Calculated properties

crystal & symmetry & case & theory & remark & result & expt. \\
\hline
NaMnSb (sodium manganese antimonide) & P4/nmm & ε_[100] = -1%, uniaxial & HSE06 & - & highest zone-centre vibration of the computed cell 204.7 cm⁻¹; largest spin moment on one atom 4.590 μB; energy relative to the unstrained cell 0.388 meV/atom; uniaxial stress, positive in tension -0.512 GPa & unstrained NaMnSb (PbFCl type, P4/nmm): ordered moment = 4.08 μB (for Mn, extrapolated to 0 K) \\
CsInCdBr$_{6}$ (cesium indium cadmium bromide) & P312 & - & PBEsol & - & shear modulus (Hill average) 5.00 GPa; Young's modulus (Hill average) 13.38 GPa; elastic constant C11 25.54 GPa; elastic constant C12 12.81 GPa; elastic constant C13 9.66 GPa & - \\
O$_{4}$PtTe & I$\bar{4}$ & - & r2SCAN & - & volume 14.9 Å³/atom & - \\
NaRuF6 & R-3 & +0.5% biaxial strain in the (0001) plane & r2SCAN & - & strain normal to the (0001) plane -0.331 % & - \\
FeAgNi intermetallic & I4mm & - & PBEsol & - & longitudinal speed of sound in a polycrystal 5.039 km/s; transverse speed of sound in a polycrystal 2.516 km/s; elastic Debye temperature 358.7 K & - \\
BCaPPt$_{2}$ & I4mm & lattice parameters set to CaCo$_{2}$BP values & PBEsol & - & resistivity times mean free path, ρλ (along c) 7.969 10⁻¹⁶ Ω m² & - \\
AsCdSbSn & R3m & - & PBEsol+D3(BJ) & - & volume 29.9 Å³/atom & - \\
CHf$_{2}$N$_{3}$Ta$_{2}$ & Cmmm & - & MACE-MPA-0 (machine-learned potential) & - & lowest optical phonon at the zone centre (negative if imaginary) 55.68 cm⁻¹ & - \\
C$_{2}$F$_{4}$Lu$_{3}$Y & Cm & - & r²SCAN+D3(BJ) & doubtful & mean electron effective mass 0.54 m_e & - \\
AlB2N2P & I-4m2 & - & PBEsol & - & elastic constant C13 136.9 GPa; elastic constant C33 397.1 GPa; elastic constant C44 199.4 GPa; Poisson's ratio (Hill average) 0.195; Vickers hardness (empirical estimate) 25.11 GPa; longitudinal speed of sound in a polycrystal 11.71 km/s & - \\
TiTa$_{4}$Mo intermetallic & C2/m & +1.5% [100] uniaxial strain, lateral dimensions fixed & HSE06 & - & calculated band gap 0.00 eV & - \\
SSe$_{2}$TeZr$_{2}$ & P3m1 & lattice parameters set to Sn$_{2}$SSe$_{2}$Te values & r²SCAN+D3(BJ) & doubtful: the gap is so narrow that the bands may be crossed or inverted & calculated smallest direct gap 0.519 eV & - \\
Cu$_{2}$HgIn$_{2}$Se$_{5}$ (copper mercury indium selenide) & Cm & - & r2SCAN & - & mean distance from the Hg site to its 4 nearest neighbours 2.683 Å & - \\
Li$_{2}$YScI$_{8}$ (lithium yttrium scandium iodide) & C2/m & - & optB88-vdW & doubtful & mean electron effective mass 1.10 m_e & - \\
SnZrSe$_{4}$ (tin zirconium selenide) & I$\bar{4}$ & - & mBJ & doubtful & hole mass (harmonic mean over directions) 1.101 m_e & - \\
Ge$_{2}$MgO$_{5}$ & Cmcm & - & PBEsol & without LO-TO splitting & highest zone-center phonon frequency 838 cm-1 & - \\
YSc3C2Te2 & P3m1 & - & PBEsol & - & formation energy -0.91 eV/atom & - \\
BiIn$_{4}$Sb$_{3}$ & Amm2 & - & r2SCAN & - & lowest optical phonon at the zone centre (negative if imaginary) 26.25 cm⁻¹ & - \\
MgCu$_{2}$HfTe$_{4}$ (magnesium copper hafnium telluride) & I$\bar{4}$2m & (001) biaxial strain, ε = -3% & r²SCAN+D3(BJ) & - & energy relative to the unstrained cell 8.819 meV/atom; mean in-plane stress, positive in tension -1.632 GPa & - \\
Cd$_{2}$OTe$_{3}$Zn$_{2}$ & C2 & - & HSE06 & - & calculated smallest direct gap 0.860 eV & - \\
NbPSi & P4/nmm & - & r2SCAN & - & density of states within about 0.2 eV of the Fermi level 0.218 states/eV per atom & - \\
Hf$_{4}$S$_{9}$TeZr & P3m1 & ε_[11$\bar{2}$0] = +1.5%, uniaxial & r²SCAN+SOC & - & calculated band gap 0.00 eV & - \\
CrAl5 & P6322 & - & r2SCAN & - & density 3.615 g/cm³; mean distance to the nearest neighbour 2.689 Å; lattice constant a 4.776 Å; lattice constant c 8.691 Å; mean distance from the Cr site to its 12 nearest neighbours 2.721 Å & - \\
AgBaIrH$_{6}$ (silver barium iridium hydride) & F$\bar{4}$3m & - & PBEsol & - & mean electron effective mass 0.62 m_e & - \\